First-principles data

Hf<sub>2</sub>NiGe<sub>2</sub> (C2/m) was studied in r2SCAN, where its number of electrons in occupied 4p states per Ge atom equals 3.1 and its band center ε_4p − E<sub>F</sub> of occupied Ge states equals -3.94 eV.

Pt5Ge2 (P4/mmm) was studied in r2SCAN, where its number of electrons in occupied 5d states per Pt atom equals 9.0, its band center ε_5d − E<sub>F</sub> of occupied Pt states equals -3.55 eV, its number of electrons in occupied 4s states per Ge atom equals 1.5, its band center ε_4s − E<sub>F</sub> of occupied Ge states equals -9.73 eV, its number of electrons in occupied 4p states per Ge atom equals 2.7 and its band center ε_4p − E<sub>F</sub> of occupied Ge states equals -5.14 eV.